{"compound": "CaGa₂P₂", "space_group": "R3̄m", "method": "r²SCAN", "shear modulus μ [GPa]": 52.4, "Young's modulus [GPa]": 126, "negative ratio of transverse to axial strain": 0.20, "crystallographic density Dx [g/cm^3]": 3.83, "hydrostatic bulk modulus [GPa]": 71.1, "universal anisotropy index A^U": 0.48, "observed": "CaGa2P2 (hexagonal, P63/mmc): density = 3.853 g/cm³ (single crystal, 200 K, X-ray density)"}
{"compound": "Ag₂PTeSe₄", "space_group": "P1", "method": "r²SCAN+rVV10", "shear modulus μ [GPa]": 11.7, "Young's modulus [GPa]": 31.2, "negative ratio of transverse to axial strain": 0.33, "crystallographic density Dx [g/cm^3]": 5.77, "hydrostatic bulk modulus [GPa]": 28.2, "universal anisotropy index A^U": 2.0}